gaseous Rh(C2H5)ClI(PF3)2; ωB97X-D3(BJ); molecular dipole moment: 5.22 D
ligand-exchange reaction WF6 + Al(N(CH3)2)3 → W(N(CH3)2)F5 + Al(N(CH3)2)2F in the gas phase; r²SCAN-D4//ωB97X-D3(BJ) (remark: not checked against measurements); H(TS) − ΣH(isolated starting reactants) at 298 K for step 2 of 2 on the singlet path: -103.2 kJ mol⁻¹
solid Hf(C5H4Me)2Cl2, molecular crystal, space group Pnma, 4 formula units per primitive cell; r²SCAN-D4//rev-vdW-DF2 (remark: the same calculation in rev-vdW-DF2 missed its lab check on differences between like compounds); ΔE_sub (static, no vibrations): 106.1 kJ mol⁻¹; subl. enthalpy (298 K): 100.9 kJ mol⁻¹; D4 vdW part of the vibrationless sublimation energy: 58.3 kJ mol⁻¹
elementary step *CH3CNCH3 → *CH3NCCH2 + *H over Sc/Si-terminated ScSi(010) (lattice parameters ordered c < a < b); harmonic transition-state theory on r²SCAN+rVV10//rev-vdW-DF2 (remark: the same calculation in rev-vdW-DF2 missed its lab check on barriers); log10(k_rev/s⁻¹) at 300 °C, per site at unit coverages: 3.1
oxygen vacancy near the a-Al2O3/a-In3GaZn2O8 interface, 2.6 Å into the amorphous In3GaZn2O8 from interface 1, total charge 0, reaction: the O vacancy + H2 → 2 H on its cations; HISS (remark: one path at one site in one model; not checked against measurements); energy of the transition state with respect to the neutral site plus free H2: 1.40 eV; energy change from the isolated neutral site and gaseous H2 to the final state: 0.23 eV
alpha-quartz SiO2, antimony-for-silicon substitution, charge +1, atom: O with 1 Si at 1.67 Å and 1 Sb at 1.85 Å, 1.9 Å from the defect; DFT-r2SCAN; O Bader charge q (ground state): -1.36 e; change in O Bader charge relative to the perfect crystal: 0.26 e
wurtzite GaN in which Zn replaces 4.17% of the cations and O replaces 4.17% of the anions, stress-free, one quasi-random Ga46Zn2N46O2 cell, single domain; r²SCAN+rVV10 (remark: not checked against measurements); e33: 0.81 C m⁻²; e31: -0.44 C m⁻²; e15: -0.31 C m⁻²; e31,f: -0.64 C m⁻²
m-HfO2, hafnium self-interstitial, net spin 1 μB at charge +1 and 0 μB at charge 0, in a metastable form at charge +1; HISS (remark: such barriers missed their lab check, and real ones can be far lower); electron capture barrier Eb (classical, CCD, initial charge state q = +1): 0.06 eV; Marcus-theory energy barrier to electron capture, initial charge +1: 0.04 eV
gaseous MoCl3(PMe3), name: trichloro(trimethylphosphine)molybdenum; ωB97M-V//ωB97X-D3(BJ) (remark: a ground state's spin is unsure); Mo 4d character of the orbital vacated on vertical ionization: 63 %; Cl 3p character of the orbital vacated on vertical ionization: 30 %; portion of the vertically ionised orbital falling outside the shells occupied in the free atoms: 4 %; root-mean-square radius of the orbital emptied on vertical ionisation: 1.7 Å
Ta-substituted 2H-MoSe2 (P63/mmc, 3.12% of Mo replaced, N_Ta = 5.0×10²⁰ cm⁻³), bulk layered crystal, periodic array of neutral dopants, at the undoped r2SCAN+rVV10 lattice, no spin-orbit coupling; LAK on r²SCAN+rVV10 geometries (remark: not checked against measurements; the sampled k-points may miss some valleys); VBM position above EF: 0.212 eV; conduction band edge energy measured from the Fermi level: 1.244 eV
clean RuAl(110) slab, surface Al atom (bonded to 6 Ru and 3 Al, and to N, C and Co of the adsorbate; 0.2 Å below the adsorbate-free surface's top heavy atom) beside intact adsorbed Co(CO)3(NO), coverage 1.00 per nm²; r²SCAN ΔSCF on r²SCAN+rVV10 geometries (remark: its lab check passed, but had no case like this; its calibration, in a metal, may not carry over; at best metastable, as a reacted form is lower); binding energy Eb of the aluminum 2p3/2 level with respect to the Fermi energy after calibration to one experimental line: 72.41 eV
gaseous SnOI⁺, singlet, rearranged, cation of: iodooxotin; ωB97X-D3(BJ); harmonic frequency 1 of 3 (lowest to highest): 141 1/cm; harmonic frequency 2 of 3 (lowest to highest): 597 1/cm; harmonic frequency 3 of 3 (lowest to highest): 613 1/cm